Ag2BiInS4 (Pmn21) by r²SCAN+rVV10 -> energy spacing of the two uppermost valence bands 0.06 eV